First-principles data

According to PET-MAD-S 1.6+D3(BJ) (machine-learned potential), a 2D form of BiI3 (bismuth(III) iodide) has an average in-plane Young's modulus of the sheet of 12.92 N/m.